Simulation summary

crystal  space group  case  method  lattice constant a [Å]  lattice constant b [Å]  lattice constant c [Å]  density [g/cm³]  mean distance to the nearest neighbour [Å]  shortest distance from O to its first shell of neighbours [Å]
Li2MnSiO4 (dilithium manganese silicate)  Fmm2  -0.5% (100) biaxial strain  GGA-PBEsol  6.262  6.217  8.457  3.246  1.772  1.650